[SevenNet-0 (machine-learned potential)] ScInN2 (P-4m2), 1 + 1 superlattice: polycrystalline shear modulus in the Voigt-Reuss-Hill approximation = 46.99 GPa, Hill-averaged Young's modulus = 125.7 GPa, Poisson's ratio (Voigt–Reuss–Hill average) = 0.338, polycrystalline longitudinal sound velocity = 6.139 km/s, transverse elastic wave velocity in the polycrystal = 3.037 km/s, θD^el = 408.8 K
[PBEsol+D3] Mg2C (Fm-3m): polycrystalline shear modulus in the Voigt-Reuss-Hill approximation = 86.02 GPa, Hill-averaged Young's modulus = 200.7 GPa, elastic stiffness constant C11 = 290.8 GPa, elastic stiffness constant C12 = 5.05 GPa, elastic stiffness constant C44 = 60.48 GPa, Poisson's ratio (Voigt–Reuss–Hill average) = 0.167
[EAM (force field)] AgAu (No. 57), 2 + 2 superlattice: polycrystalline shear modulus in the Voigt-Reuss-Hill approximation = 32.22 GPa, Hill-averaged Young's modulus = 89.06 GPa, Poisson's ratio (Voigt–Reuss–Hill average) = 0.382, polycrystalline longitudinal sound velocity = 3.358 km/s, transverse elastic wave velocity in the polycrystal = 1.468 km/s, θD^el = 192.2 K
[PET-OMat-S (machine-learned potential)] Co4ZrTiSi4 (No. 59), 2 + 2 superlattice: polycrystalline shear modulus in the Voigt-Reuss-Hill approximation = 85.72 GPa, Hill-averaged Young's modulus = 220.8 GPa, Poisson's ratio (Voigt–Reuss–Hill average) = 0.288, polycrystalline longitudinal sound velocity = 6.855 km/s, transverse elastic wave velocity in the polycrystal = 3.742 km/s, θD^el = 525.6 K
[PET-OMat-S (machine-learned potential)] rock-salt ZnO (Fm-3m): polycrystalline shear modulus in the Voigt-Reuss-Hill approximation = 56.66 GPa, Hill-averaged Young's modulus = 152.1 GPa, elastic stiffness constant C11 = 206.1 GPa, elastic stiffness constant C12 = 137.2 GPa, elastic stiffness constant C44 = 79.07 GPa, Poisson's ratio (Voigt–Reuss–Hill average) = 0.342 [measured: ZnO (P63mc): shear modulus 47 GPa, Young's modulus 123.5 GPa (polycrystal, 298 K), Poisson's ratio 0.34]
[PET-OMat-S (machine-learned potential)] WNi3 (No. 123): polycrystalline shear modulus in the Voigt-Reuss-Hill approximation = 83.36 GPa, Hill-averaged Young's modulus = 221.1 GPa, elastic stiffness constant C11 = 342.6 GPa, elastic stiffness constant C12 = 129.0 GPa, elastic stiffness constant C13 = 178.2 GPa, elastic stiffness constant C33 = 258.1 GPa
[MACE-MPA-0 (machine-learned potential)] TiNi2Ge2 (No. 139): polycrystalline shear modulus in the Voigt-Reuss-Hill approximation = 58.03 GPa, Hill-averaged Young's modulus = 156.2 GPa, elastic stiffness constant C11 = 207.3 GPa, elastic stiffness constant C12 = 153.3 GPa, elastic stiffness constant C13 = 133.2 GPa, elastic stiffness constant C33 = 273.7 GPa
[PET-OMat-S (machine-learned potential)] Zr4Mn3Rh (No. 123): polycrystalline shear modulus in the Voigt-Reuss-Hill approximation = 49.09 GPa, Hill-averaged Young's modulus = 132.0 GPa, elastic stiffness constant C11 = 238.9 GPa, elastic stiffness constant C12 = 94.59 GPa, elastic stiffness constant C13 = 90.66 GPa, elastic stiffness constant C33 = 244.8 GPa
[PET-OMAD-S (machine-learned potential)] InAu2Bi (No. 38): polycrystalline shear modulus in the Voigt-Reuss-Hill approximation = 14.56 GPa, Hill-averaged Young's modulus = 41.24 GPa, maximum zone-centre vibrational frequency of the computational cell = 123.3 cm-1, Poisson's ratio (Voigt–Reuss–Hill average) = 0.416, polycrystalline longitudinal sound velocity = 2.745 km/s, transverse elastic wave velocity in the polycrystal = 1.040 km/s
[PET-OMat-S (machine-learned potential)] IrRh2Al3 (No. 123): polycrystalline shear modulus in the Voigt-Reuss-Hill approximation = 97.46 GPa, Hill-averaged Young's modulus = 251.8 GPa, elastic stiffness constant C11 = 308.2 GPa, elastic stiffness constant C12 = 148.1 GPa, elastic stiffness constant C13 = 150.1 GPa, elastic stiffness constant C33 = 298.7 GPa
[MACE-MPA-0 (machine-learned potential)] Ag2Zn2InGa (Pm) (remark: doubtful: it relaxed to a cell whose proportions differ from the given one's by over 8%): polycrystalline shear modulus in the Voigt-Reuss-Hill approximation = 10.29 GPa, Hill-averaged Young's modulus = 29.20 GPa, Poisson's ratio (Voigt–Reuss–Hill average) = 0.419, polycrystalline longitudinal sound velocity = 3.047 km/s, transverse elastic wave velocity in the polycrystal = 1.136 km/s, θD^el = 145.3 K
[PET-OMat-S (machine-learned potential)] HfTaW2Si2 (No. 42): polycrystalline shear modulus in the Voigt-Reuss-Hill approximation = 104.5 GPa, Hill-averaged Young's modulus = 270.8 GPa, Poisson's ratio (Voigt–Reuss–Hill average) = 0.295, polycrystalline longitudinal sound velocity = 5.121 km/s, transverse elastic wave velocity in the polycrystal = 2.760 km/s, θD^el = 365.6 K
[PET-OMat-S (machine-learned potential)] TaVIr2 (P4/mmm), 1 + 1 superlattice: polycrystalline shear modulus in the Voigt-Reuss-Hill approximation = 120.3 GPa, Hill-averaged Young's modulus = 312.9 GPa, elastic stiffness constant C11 = 455.2 GPa, elastic stiffness constant C12 = 139.8 GPa, elastic stiffness constant C13 = 184.3 GPa, elastic stiffness constant C33 = 424.1 GPa
[r²SCAN] Zn2C (No. 225): polycrystalline shear modulus in the Voigt-Reuss-Hill approximation = 84.43 GPa, Hill-averaged Young's modulus = 212.4 GPa, elastic stiffness constant C11 = 313.1 GPa, elastic stiffness constant C12 = 63.13 GPa, elastic stiffness constant C44 = 64.63 GPa, Poisson's ratio (Voigt–Reuss–Hill average) = 0.258
[SevenNet-l3i5 (machine-learned potential)] tetragonal LaSeF: polycrystalline shear modulus in the Voigt-Reuss-Hill approximation = 33.53 GPa, Hill-averaged Young's modulus = 89.06 GPa, elastic stiffness constant C11 = 133.8 GPa, elastic stiffness constant C12 = 71.63 GPa, elastic stiffness constant C13 = 65.42 GPa, elastic stiffness constant C33 = 109.8 GPa
[SevenNet-l3i5 (machine-learned potential)] Au4TiCu (No. 12), 2 + 2 superlattice: polycrystalline shear modulus in the Voigt-Reuss-Hill approximation = 13.95 GPa, Hill-averaged Young's modulus = 40.45 GPa, Poisson's ratio (Voigt–Reuss–Hill average) = 0.450, polycrystalline longitudinal sound velocity = 3.212 km/s, transverse elastic wave velocity in the polycrystal = 0.973 km/s, θD^el = 128.6 K
[DFT-LDA] LiTlBr2Cl2 (Cm), 1 + 1 superlattice: polycrystalline shear modulus in the Voigt-Reuss-Hill approximation = 11.65 GPa, Hill-averaged Young's modulus = 30.01 GPa, maximum zone-centre vibrational frequency of the computational cell = 305.0 cm-1, Poisson's ratio (Voigt–Reuss–Hill average) = 0.288
[PET-OMat-S (machine-learned potential)] rocksalt YN (No. 225): polycrystalline shear modulus in the Voigt-Reuss-Hill approximation = 118.7 GPa, Hill-averaged Young's modulus = 283.2 GPa, elastic stiffness constant C11 = 304.8 GPa, elastic stiffness constant C12 = 78.02 GPa, elastic stiffness constant C44 = 122.4 GPa, Poisson's ratio (Voigt–Reuss–Hill average) = 0.193
[MACE-MPA-0+D3(BJ) (machine-learned potential)] CuHg2BSe2S2 (No. 5), 1 + 1 superlattice: polycrystalline shear modulus in the Voigt-Reuss-Hill approximation = 16.14 GPa, Hill-averaged Young's modulus = 44.67 GPa, maximum zone-centre vibrational frequency of the computational cell = 574.4 cm-1, Poisson's ratio (Voigt–Reuss–Hill average) = 0.384, polycrystalline longitudinal sound velocity = 3.507 km/s, transverse elastic wave velocity in the polycrystal = 1.520 km/s
[PET-MAD-S 1.6 (machine-learned potential)] ordered In2Se0.5S0.5 (No. 166), 2 + 2 superlattice: polycrystalline shear modulus in the Voigt-Reuss-Hill approximation = 16.09 GPa, Hill-averaged Young's modulus = 39.80 GPa, elastic stiffness constant C11 = 41.56 GPa, elastic stiffness constant C12 = 13.63 GPa, elastic stiffness constant C13 = 17.52 GPa, elastic stiffness constant C33 = 47.49 GPa
[PET-OMat-S (machine-learned potential)] TiMnV4Mo2 (No. 47), 1 + 1 superlattice: polycrystalline shear modulus in the Voigt-Reuss-Hill approximation = 43.19 GPa, Hill-averaged Young's modulus = 120.2 GPa, Poisson's ratio (Voigt–Reuss–Hill average) = 0.392, polycrystalline longitudinal sound velocity = 5.739 km/s, transverse elastic wave velocity in the polycrystal = 2.417 km/s, θD^el = 337.6 K
[PET-OMat-S (machine-learned potential)] Ni2GaSnAl (P2/m), 1 + 1 superlattice: polycrystalline shear modulus in the Voigt-Reuss-Hill approximation = 56.99 GPa, Hill-averaged Young's modulus = 146.6 GPa, Poisson's ratio (Voigt–Reuss–Hill average) = 0.286, polycrystalline longitudinal sound velocity = 5.138 km/s, transverse elastic wave velocity in the polycrystal = 2.813 km/s, θD^el = 375.8 K
[SevenNet-0 (machine-learned potential)] Ti4Zn2ON (No. 38), 1 + 1 superlattice: polycrystalline shear modulus in the Voigt-Reuss-Hill approximation = 60.45 GPa, Hill-averaged Young's modulus = 159.9 GPa, maximum zone-centre vibrational frequency of the computational cell = 514.5 cm-1, Poisson's ratio (Voigt–Reuss–Hill average) = 0.323, polycrystalline longitudinal sound velocity = 6.320 km/s, transverse elastic wave velocity in the polycrystal = 3.234 km/s
[r²SCAN] ordered Al0.5Ga0.5N (No. 156), 3 + 3 superlattice: polycrystalline shear modulus in the Voigt-Reuss-Hill approximation = 120.9 GPa, Hill-averaged Young's modulus = 302.9 GPa, Poisson's ratio (Voigt–Reuss–Hill average) = 0.253, Vickers hardness predicted by an empirical model = 18.26 GPa, polycrystalline longitudinal sound velocity = 8.780 km/s, transverse elastic wave velocity in the polycrystal = 5.050 km/s
[PET-OMat-S+D3(BJ) (machine-learned potential)] Ca2Mg4Se3S3 (No. 10), 1 + 1 superlattice: polycrystalline shear modulus in the Voigt-Reuss-Hill approximation = 45.98 GPa, Hill-averaged Young's modulus = 112.0 GPa, Poisson's ratio (Voigt–Reuss–Hill average) = 0.218, polycrystalline longitudinal sound velocity = 6.045 km/s, transverse elastic wave velocity in the polycrystal = 3.630 km/s, θD^el = 438.6 K
[PET-MAD-S 1.6 (machine-learned potential)] LaYAs2Te2 (P21/m), 2 + 2 superlattice: polycrystalline shear modulus in the Voigt-Reuss-Hill approximation = 31.31 GPa, Hill-averaged Young's modulus = 78.94 GPa, Poisson's ratio (Voigt–Reuss–Hill average) = 0.261, polycrystalline longitudinal sound velocity = 3.905 km/s, transverse elastic wave velocity in the polycrystal = 2.221 km/s, θD^el = 243.2 K
[PET-OMat-S (machine-learned potential)] InGa3N2As2 (No. 115): polycrystalline shear modulus in the Voigt-Reuss-Hill approximation = 35.30 GPa, Hill-averaged Young's modulus = 93.37 GPa, elastic stiffness constant C11 = 137.8 GPa, elastic stiffness constant C12 = 59.37 GPa, elastic stiffness constant C13 = 70.23 GPa, elastic stiffness constant C33 = 115.9 GPa
[PET-MAD-S 1.6+D3(BJ) (machine-learned potential)] RbZnAs (P63/mmc): polycrystalline shear modulus in the Voigt-Reuss-Hill approximation = 26.13 GPa, Hill-averaged Young's modulus = 63.28 GPa, elastic stiffness constant C11 = 101.4 GPa, elastic stiffness constant C12 = 26.94 GPa, elastic stiffness constant C13 = 11.25 GPa, elastic stiffness constant C33 = 50.54 GPa
[MACE-MPA-0 (machine-learned potential)] YPtPdIn (No. 186): polycrystalline shear modulus in the Voigt-Reuss-Hill approximation = 38.45 GPa, Hill-averaged Young's modulus = 102.6 GPa, elastic stiffness constant C11 = 160.2 GPa, elastic stiffness constant C12 = 80.64 GPa, elastic stiffness constant C13 = 73.24 GPa, elastic stiffness constant C33 = 155.3 GPa
[PET-OMat-S (machine-learned potential)] Ba3PtPd4Au4 (No. 3), 2 + 2 superlattice: polycrystalline shear modulus in the Voigt-Reuss-Hill approximation = 29.20 GPa, Hill-averaged Young's modulus = 78.14 GPa, Poisson's ratio (Voigt–Reuss–Hill average) = 0.338, polycrystalline longitudinal sound velocity = 3.245 km/s, transverse elastic wave velocity in the polycrystal = 1.605 km/s, θD^el = 190.8 K
[PET-OMat-S (machine-learned potential)] YZrNi2Al (Imm2): polycrystalline shear modulus in the Voigt-Reuss-Hill approximation = 27.59 GPa, Hill-averaged Young's modulus = 76.22 GPa, maximum zone-centre vibrational frequency of the computational cell = 323.2 cm-1, Poisson's ratio (Voigt–Reuss–Hill average) = 0.382, polycrystalline longitudinal sound velocity = 4.828 km/s, transverse elastic wave velocity in the polycrystal = 2.113 km/s
[GGA-PBEsol] wurtzite GeC (P63mc): polycrystalline shear modulus in the Voigt-Reuss-Hill approximation = 154.2 GPa, Hill-averaged Young's modulus = 362.3 GPa, elastic stiffness constant C11 = 413.3 GPa, elastic stiffness constant C12 = 92.28 GPa, elastic stiffness constant C13 = 48.15 GPa, elastic stiffness constant C33 = 466.9 GPa